compound	space group	method	bulk modulus [GPa]
Sr5Pt2Ag2Sb4Cl2	#166	DFT (r2SCAN)	50
TiSn5O12	P2/c	r²SCAN+rVV10	208
MgZn2F6	#136	DFT (r2SCAN)	113
Zr4Hg2C3	P-3m1	DFT (r2SCAN)	140
MgZr3N4	I4/mmm	DFT (r2SCAN)	240
Ta6Au7C4	#166	DFT (r2SCAN)	200
KZr4N5	#166	DFT (r2SCAN)	170
LiLaLuBiO6	#4	DFT (r2SCAN)	78
LiMg14Ni4TcO20	P-1	r²SCAN+U	176
Re2AlB2	Cmmm	DFT (r2SCAN)	305
ScNb4Ge3	#140	DFT (r2SCAN)	167
Ti11RuO24	#21	r²SCAN+U	193
SrPt3Al2	#191	DFT (r2SCAN)	140
Tb8CrTe13Cl	Cmc21	DFT (r2SCAN)	60
LiTlCd2Te4	#31	r²SCAN+rVV10	32
Tb6Mg23	#225	DFT (r2SCAN)	44
Rb2HfO2(O2)	#15	DFT (r2SCAN)	45
ZrAgH	#129	DFT (r2SCAN)	123
Sr3Rh2	#127	DFT (r2SCAN)	36
Ge5Si	#36	DFT (r2SCAN)	76
K11CuSi12O12N12	#1	r²SCAN+rVV10	97
AuHf3N2	P63/mmc	DFT (r2SCAN)	215
NiPt2AgAu	#65	r²SCAN+rVV10	197
Ta4Ga2C3	#194	DFT (r2SCAN)	218
Ba2Sc8Ni7Sb8S2	#115	DFT (r2SCAN)	84
Fe5Co6Si	Immm	DFT (r2SCAN)	204
Ag2CdSiS4	#4	DFT (r2SCAN)	54
BaTi10Ga26O5	I4/mmm	DFT (r2SCAN)	120
Th5Ag2Bi	#140	DFT (r2SCAN)	75
Mn3Nb8O16	#53	r²SCAN+U	139
ScZrBi2	Pnnm	r²SCAN+rVV10	77
Ag2Ga2Te3S	#5	r²SCAN+rVV10	49